- rhombohedral Gd1 K1 Te2 in R-3m: r2SCAN+rVV10 ∂E_g/∂p -76.3 meV/GPa, calculated band gap volume deformation potential 2.39 eV, calculated hydrostatic deformation potential of the lowest direct gap (dE/d ln V) 2.39 eV, d ln M/d ln V 0.01, bulk modulus (K) 31.3 GPa
- SrCu2F6 in C2/m: DFT-r2SCAN ∂E_g/∂p -49.3 meV/GPa, calculated band gap volume deformation potential 2.92 eV, calculated hydrostatic deformation potential of the lowest direct gap (dE/d ln V) 2.92 eV, d ln M/d ln V 0.06, bulk modulus (K) 59.3 GPa
- α-PdCl2 in Pnnm: r2SCAN+rVV10 ∂E_g/∂p -26.4 meV/GPa, calculated band gap volume deformation potential 0.45 eV, calculated hydrostatic deformation potential of the lowest direct gap (dE/d ln V) 0.75 eV, bulk modulus (K) 17.2 GPa
- tetragonal ZrOS in P4/nmm: DFT-r2SCAN ∂E_g/∂p -19.5 meV/GPa, calculated band gap volume deformation potential 3.49 eV, calculated hydrostatic deformation potential of the lowest direct gap (dE/d ln V) 3.49 eV, bulk modulus (K) 179 GPa